a single Zn adatom on monolayer h-BN
functional: transition-state theory on PBEsol
remark: the same calculation in r2SCAN+rVV10 missed its lab check on barriers; a barrier under about 0.01 eV isn't resolved; the prefactor is assumed, and may be tenfold off; only a scale, as the barrier is under 3 kT
rate per path of hopping in the easiest direction (25 °C): 4.9e+12 s⁻¹
rate per path of hopping in the easiest direction (100 °C): 6.5e+12 s⁻¹
rate per path of hopping in the easiest direction (250 °C): 9.5e+12 s⁻¹
rate per path of hopping in the easiest direction (400 °C): 1.3e+13 s⁻¹

one Ni adatom on strained Al(111) (ε_xx = ε_yy = +1.5%)
functional: transition-state theory on RPBE with r2SCAN+rVV10's prefactor
remark: not checked against measurements; only a scale, as the barrier is under 3 kT
rate per path of hopping in the easiest direction (100 °C): 2.3e+11 s⁻¹
rate per path of hopping in the easiest direction (250 °C): 5e+11 s⁻¹
rate per path of hopping in the easiest direction (400 °C): 7.6e+11 s⁻¹